DFT results

Task: estimate the HSE06@PBE result for rhombohedral Li4NCl (11-20) (space group R-3m) (t_film = 3.6 Å).
Answer: EA 1.75 eV

Q: What does PBEsol+D3 give for a nanosheet of rhombohedral Ga2TeSe (space group R3m) (layer count 2) (remark: doubtful)?
A: The EA is 3.69 eV.

Q: What does DFT (LDA) give for the (010) surface of monoclinic ZrO2 (space group P21/c) (5.2 Å film)?
A: The EA is 1.96 eV.
Measurements on ZrO2 (phase not stated) find an electron affinity of 2.5 eV.

Q: What does DFT-PBEsol give for the (11-20) surface of Zn4S3Se (space group P3m1) (5.7 Å film)?
A: The EA is 3.47 eV.

Q: What does MS2 give for a sheet of Janus PtSSe (space group P3m1) (1 layer) (remark: doubtful)?
A: The EA is 4.78 eV.

Q: What does PBE0@PBE give for the (11-20) surface of hexagonal La2O2S (space group P-3m1) (8.1 Å film)?
A: The EA is 0.82 eV.

Q: What does r2SCAN+rVV10 give for MgO (001) (t_film = 8.5 Å)?
A: The EA is 1.43 eV.
Measurements on MgO (Fm-3m) find an electron affinity of 1 eV.

Task: estimate the revTPSS result for the (110) surface of YScInN3 (space group I4mm) (9.5 Å film).
Answer: EA 2.90 eV